Calculated properties

[Ni(C₆H₅N₃)₂(H₂O)₄]²⁺ complex in water, octahedral, triplet, ligand bound by 2 ring N, protonated at ring N ×2; ligand, in any protonation state: benzotriazole by B3LYP-D4/C-PCM with 12 explicit outer waters => mean length of the bonds between Ni and the ligand's endocyclic N 2.080 Å, average nickel–water bond length 2.127 Å, nHB donated to outer-shell waters 9, number of solute–outer water hydrogen bonds with the solute as acceptor 4